Compound	Space group	Case	Functional	Remark	Result
ordered Al<sub>0.5</sub>Ga<sub>0.5</sub>Se	Cm, monoclinic	on the lattice of AlGaTe2	r2SCAN+D3(BJ)	-	mean nearest-neighbour distance 2.482 Å; average distance from the Se site to its 3 nearest neighbors 2.539 Å
As<sub>2</sub>Ge<sub>2</sub>Te<sub>5</sub>	P-3m1, trigonal	-2.4% biaxial strain in the (10-10) plane, other dimensions held	r2SCAN+rVV10	-	mean nearest-neighbour distance 2.848 Å; distance from germanium to the closest atom in its first coordination shell 2.884 Å; longest Ge bond length in the first coordination shell 2.932 Å
BeMg<sub>4</sub>Se<sub>5</sub>	I-4, tetragonal	on the lattice of BeCd4Se5	r2SCAN	-	mean nearest-neighbour distance 2.470 Å; average distance from the Mg site to its 4 nearest neighbors 2.631 Å
In2B4As3Bi3	P3m1	on the lattice of In2B4As3Sb3	r2SCAN	-	mean nearest-neighbour distance 2.275 Å; mean radius of the first coordination shell around the bismuth site 2.343 Å
AgCo<sub>2</sub>Ta	P4/mmm, tetragonal	on the lattice of TaAgAl2	r2SCAN	-	mean nearest-neighbour distance 2.644 Å; average distance from the Co site to its 12 nearest neighbors 2.860 Å
SrAl4O7	C2/c	+2% biaxial strain in the (001) plane, other dimensions held	r2SCAN	-	mean nearest-neighbour distance 1.827 Å; distance from strontium to the closest atom in its first coordination shell 2.575 Å; longest Sr bond length in the first coordination shell 2.789 Å
ordered W<sub>0.75</sub>Mo<sub>0.25</sub>	Cmmm, orthorhombic	on the lattice of W3Cr	r2SCAN	-	mean nearest-neighbour distance 2.662 Å; average distance from the Mo site to its 14 nearest neighbors 2.860 Å
BiCuO<sub>2</sub>	P6<sub>3</sub>/mmc, hexagonal	on the lattice of YCuO2	r2SCAN	-	mean nearest-neighbour distance 1.892 Å; average distance from the Bi site to its 6 nearest neighbors 2.307 Å
In2Te	C2/m	-4.5% biaxial strain in the (001) plane, other dimensions held	PBEsol	-	mean nearest-neighbour distance 2.941 Å; distance from indium to the closest atom in its first coordination shell 2.941 Å; longest In bond length in the first coordination shell 3.451 Å
Cl<sub>6</sub>Rb<sub>2</sub>Se	Fm-3m, cubic	on the lattice of Rb2SnCl6	r2SCAN	-	mean nearest-neighbour distance 2.679 Å; average distance from the Se site to its 6 nearest neighbors 2.418 Å
Au3AgZn4	R-3m	+1.12% shear strain between [0001] and [11-20]	r2SCAN	-	mean nearest-neighbour distance 2.690 Å; distance from zinc to the closest atom in its first coordination shell 2.677 Å; longest Zn bond length in the first coordination shell 3.163 Å
ordered In<sub>0.4</sub>Ga<sub>0.6</sub>P	I-4m2, tetragonal	on the lattice of In2Ga3As5	r2SCAN	-	mean nearest-neighbour distance 2.504 Å; average distance from the P site to its 4 nearest neighbors 2.533 Å
Ga<sub>4</sub>HfW	F-43m, cubic	-	r2SCAN	-	mean nearest-neighbour distance 2.693 Å; cell parameter a 7.205 Å; average distance from the Ga site to its 6 nearest neighbors 2.547 Å
HfIn<sub>4</sub>Ta	P4/mmm, tetragonal	+2% biaxial strain in the (001) plane, other dimensions held	r2SCAN	-	mean nearest-neighbour distance 2.954 Å; distance from tantalum to the closest atom in its first coordination shell 3.086 Å; longest Ta bond length in the first coordination shell 3.106 Å
Al<sub>3</sub>CuRu<sub>2</sub>	Cmmm, orthorhombic	on the lattice of Ru2AuAl3	r2SCAN	-	mean nearest-neighbour distance 2.585 Å; average distance from the Cu site to its 14 nearest neighbors 2.801 Å
AlCuHfNi	F-43m, cubic	on the lattice of HfPdNiAl	r2SCAN	-	mean nearest-neighbour distance 2.698 Å; average distance from the Cu site to its 8 nearest neighbors 2.698 Å
BiIn<sub>2</sub>SbTe<sub>6</sub>	Pm, monoclinic	+3% biaxial strain in the (001) plane, other dimensions held	r2SCAN+D3(BJ)	-	mean nearest-neighbour distance 2.994 Å; distance from indium to the closest atom in its first coordination shell 2.912 Å; longest In bond length in the first coordination shell 3.227 Å
HfSe<sub>4</sub>Sn	P2/m, monoclinic	on the lattice of HfTiSe4	r2SCAN+D3(BJ)	-	mean nearest-neighbour distance 2.647 Å; average distance from the Sn site to its 6 nearest neighbors 2.671 Å
SSeZr	Pmn2<sub>1</sub>, orthorhombic	on the lattice of TiSSe	r2SCAN+rVV10	-	mean nearest-neighbour distance 2.544 Å; average distance from the Zr site to its 6 nearest neighbors 2.572 Å
CdS<sub>4</sub>W	I4<sub>1</sub>/a, tetragonal	-	HSE06	-	mean nearest-neighbour distance 2.252 Å; cell parameter a 5.486 Å; average distance from the Cd site to its 8 nearest neighbors 3.217 Å
PbTe<sub>4</sub>Zn<sub>3</sub>	R3m, rhombohedral	on the lattice of HgZn3Te4	HSE06	-	mean nearest-neighbour distance 2.654 Å; average distance from the Pb site to its 4 nearest neighbors 3.029 Å
ordered KTa<sub>0.5</sub>Nb<sub>0.5</sub>O<sub>3</sub>	Imm2, orthorhombic	-1% biaxial strain in the (010) plane	r2SCAN	doubtful: the cell's symmetry or starting geometry may have kept it from a lower structure	mean nearest-neighbour distance 2.153 Å
NaAg4Br5	I4/mmm	+1.6% biaxial strain in the (001) plane, other dimensions held	HSE06	-	mean nearest-neighbour distance 2.904 Å; distance from silver to the closest atom in its first coordination shell 2.882 Å; longest Ag bond length in the first coordination shell 2.977 Å
ordered Sr<sub>2</sub>Zn<sub>0.5</sub>Cd<sub>0.5</sub>Bi<sub>2</sub>	Cm, monoclinic	+3.6% biaxial strain in the (001) plane, other dimensions held	r2SCAN	-	mean nearest-neighbour distance 3.162 Å; distance from cadmium to the closest atom in its first coordination shell 3.012 Å; longest Cd bond length in the first coordination shell 3.155 Å
Ag<sub>2</sub>Au	I4/mmm, tetragonal	+3% biaxial strain in the (001) plane, other dimensions held	r2SCAN	-	mean nearest-neighbour distance 2.949 Å; distance from gold to the closest atom in its first coordination shell 2.949 Å; longest Au bond length in the first coordination shell 2.987 Å
AlN<sub>3</sub>Sc<sub>2</sub>	C2/m, monoclinic	+1.5% shear strain between [010] and [100]	HSE06	-	mean nearest-neighbour distance 2.106 Å; distance from aluminum to the closest atom in its first coordination shell 2.062 Å; longest Al bond length in the first coordination shell 2.220 Å
Ti4S5Te3	P3m1	on the lattice of Sn4S5Te3	rVV10	-	mean nearest-neighbour distance 2.641 Å; average distance from the Ti site to its 6 nearest neighbors 2.661 Å
ordered Hg<sub>0.125</sub>Zn<sub>0.875</sub>Se	P3m1, trigonal	on the lattice of HgZn7S8	r2SCAN	-	mean nearest-neighbour distance 2.345 Å; average distance from the Se site to its 4 nearest neighbors 2.365 Å
Bi<sub>4</sub>GeTe<sub>7</sub>	P-3m1, trigonal	-2.4% uniaxial strain along [11-20], other dimensions held	r2SCAN+rVV10	-	mean nearest-neighbour distance 3.036 Å; distance from tellurium to the closest atom in its first coordination shell 2.973 Å; longest Te bond length in the first coordination shell 3.256 Å
B19 IrW	-	+1.5% biaxial strain in the (100) plane, other dimensions held	r2SCAN	-	mean nearest-neighbour distance 2.734 Å; distance from iridium to the closest atom in its first coordination shell 2.734 Å; longest Ir bond length in the first coordination shell 2.851 Å
AcZn2PN4	I-42m	+2.25% biaxial strain in the (100) plane, other dimensions held	r2SCAN	-	mean nearest-neighbour distance 1.903 Å; distance from actinium to the closest atom in its first coordination shell 2.610 Å; longest Ac bond length in the first coordination shell 2.610 Å
ordered In<sub>0.75</sub>Ga<sub>0.25</sub>Te<sub>0.5</sub>Se<sub>0.25</sub>S<sub>0.25</sub>	Cm, monoclinic	+4.5% shear strain between [001] and [010]	r2SCAN+D3(BJ)	-	mean nearest-neighbour distance 2.590 Å; distance from tellurium to the closest atom in its first coordination shell 2.665 Å; longest Te bond length in the first coordination shell 2.837 Å